compound  system  method  remark  initial-state chemical shift of the Sr 3d binding energy with respect to the defect-free host, averaged over 8 atoms located 3.4 Å from the center of the defect [eV]  initial-state chemical shift of the Ti 2p binding energy with respect to the defect-free host, averaged over 3 atoms located 3.9 Å from the center of the defect [eV]
antiferrodistortive SrTiO3  Ir at the Ti position, q = -1  r²SCAN  such values missed their lab check, which had only other elements  0.15  -0.17